compound, symmetry, case, functional, result
tetragonal Al2NP, "P-4m2, no. 115", biaxially strained by +2.4% in the (110) plane, DFT-PBE, softest optical mode frequency at q = 0 (negative if unstable) 202.7 cm^-1
trigonal PbZn2N2, "P-3m1, no. 164", -, DFT-PBE, softest optical mode frequency at q = 0 (negative if unstable) -104.9 cm^-1
rhombohedral Al2CS, "R3m, no. 160", biaxially strained by -2.4% in the (0001) plane, DFT-PBE, "softest optical mode frequency at q = 0 (negative if unstable) 142.6 cm^-1; orientationally averaged electronic relative permittivity ε_r,∞ 7.004"
tetragonal Al2SbAs, "P-4m2, no. 115", -, SevenNet-l3i5 (machine-learned potential), softest optical mode frequency at q = 0 (negative if unstable) 82.96 cm^-1
tantalum ditelluride, -, 2D sheet, BLYP, softest optical mode frequency at q = 0 (negative if unstable) 100.4 cm^-1
tetragonal Zr2CN, "P4/mmm, no. 123", -, PET-OMat-S (machine-learned potential), softest optical mode frequency at q = 0 (negative if unstable) 211.7 cm^-1
tetragonal MgZn3O4, "I-42m, no. 121", biaxially strained by -1.5% in the (100) plane, PET-OMat-S+D3(BJ) (machine-learned potential), softest optical mode frequency at q = 0 (negative if unstable) 133.8 cm^-1
monoclinic HZO, "Pc, no. 7", biaxially strained by +1% in the (010) plane, DFT-r2SCAN, "softest optical mode frequency at q = 0 (negative if unstable) 99.77 cm^-1; orientationally averaged electronic relative permittivity ε_r,∞ 4.681; static refractive index n(0) averaged over directions 2.164"
rhombohedral zinc silicon nitride, "R3m, no. 160", uniaxial strain ∥ [11-20]: -2.25%, DFT-PBEsol, softest optical mode frequency at q = 0 (negative if unstable) 156.8 cm^-1
TiNbAl2, P4/mmm, -, DFT-PBE, softest optical mode frequency at q = 0 (negative if unstable) 145.8 cm^-1
monoclinic indium monoselenide, -, -, PET-OMat-S+D3(BJ) (machine-learned potential), softest optical mode frequency at q = 0 (negative if unstable) 40.52 cm^-1
3R-copper aluminum oxide, -, -, DFT-PBE, softest optical mode frequency at q = 0 (negative if unstable) 152.1 cm^-1
trigonal Cd2SSe, "P3m1, no. 156", P = 1.5 GPa, Stillinger-Weber (force field), softest optical mode frequency at q = 0 (negative if unstable) 85.78 cm^-1
rhombohedral LuAgSeTe, "R3m, no. 160", -, PET-OMat-S+D3(BJ) (machine-learned potential), softest optical mode frequency at q = 0 (negative if unstable) 54.41 cm^-1
orthorhombic HfTaNb2Si8, "Imm2, no. 44", -, MACE-MPA-0 (machine-learned potential), softest optical mode frequency at q = 0 (negative if unstable) 83.09 cm^-1
trigonal Re4S3Te5, "P3m1, no. 156", -, rVV10, softest optical mode frequency at q = 0 (negative if unstable) 10.73 cm^-1